- Nb, (001) film, about 12 Å thick, with Ti for the outermost Nb: DFT-PBE nearest-neighbor distance averaged over all atoms 2.809 Å, thickness t measured between outermost atomic centres 9.565 Å, nearest-neighbor distance between a substituted site and the rest of the film 2.771 Å
- NiS (101) (space group #131), 8.5 Å film: DFT-PBEsol nearest-neighbor distance averaged over all atoms 2.120 Å, slab thickness d between the centres of the outermost atoms 6.855 Å, separation of the closest pair of atoms 2.081 Å
- W2MoGeSi5 (space group Cm), (010) surface, 9.1 Å film: DFT-PBEsol nearest-neighbor distance averaged over all atoms 2.533 Å, slab thickness d between the centres of the outermost atoms 7.327 Å, separation of the closest pair of atoms 2.482 Å
- NiCo<sub>2</sub>Fe<sub>2</sub> (001) (space group #12), 10.9 Å film: DFT-PBE nearest-neighbor distance averaged over all atoms 2.456 Å, slab thickness d between the centres of the outermost atoms 9.617 Å, separation of the closest pair of atoms 2.447 Å
- alpha-SnS (010) (space group #62), 6.0 Å film: DFT-PBE nearest-neighbor distance averaged over all atoms 2.508 Å, slab thickness d between the centres of the outermost atoms 3.799 Å, separation of the closest pair of atoms 2.424 Å
- HfN (10-10) (space group #194), 10.9 Å film: DFT-PBE nearest-neighbor distance averaged over all atoms 2.228 Å, slab thickness d between the centres of the outermost atoms 9.566 Å, separation of the closest pair of atoms 2.181 Å
- Ag<sub>2</sub>ScLi<sub>2</sub> (110) (space group #12), 6.9 Å film: DFT-PBEsol nearest-neighbor distance averaged over all atoms 2.687 Å, slab thickness d between the centres of the outermost atoms 7.212 Å, separation of the closest pair of atoms 2.620 Å
- MoHfN<sub>2</sub> (11-20) (space group #187), 3.6 Å film: DFT (r2SCAN) nearest-neighbor distance averaged over all atoms 2.030 Å, slab thickness d between the centres of the outermost atoms 2.433 Å, separation of the closest pair of atoms 2.004 Å